Computed values

When an O atom (bonded to 2 Ga and 1 Zn at 1.82 to 2.01 Å) (the lower in coupling of 2 such) in amorphous InGaZnO4 of low density (4.75 g/cm³) (defect-free, quenched sample 2) is calculated with r2SCAN (remark: such values missed their lab check; a learned potential made the glass), the ¹⁷O quadrupole coupling C_Q (eQV_zz/h) is 4.24 MHz and the EFG asymmetry parameter η is 0.63.